First-principles data

## LiY8Cu3P4O8 [P-3m1]
r2SCAN results
net spin moment: 0.00 Bohr magnetons per atom

## Al₂Ni₃Si₂ [R3̄m]
r2SCAN results
calculated density: 5.51 g/cc
energy of cohesion: 4.85 eV per atom
DOS(E_F): 0.304 per eV per atom

## CuLi₃F₆ [R3̄]
r²SCAN+U results
theoretical minimum vertical gap between the valence and conduction bands: 2.49 eV

## Ta₂LaKO₇ [P4₁22]
PBEsol results
net spin moment: 0.00 Bohr magnetons per atom